compound	system	theory	d_Co–O of the adsorbed species [Å]	length of the longest C-O bond within the adsorbed species [Å]
Co(acac) adsorbed on Si-terminated CoSi2(111)	acac: acetylacetonate	rev-vdW-DF2	2.06	1.40